Simulation summary

When In5N2P3 (010) (Cm) (slab thickness = 5.8 Å) is calculated with HSE, the theoretical band gap is 1.52 eV.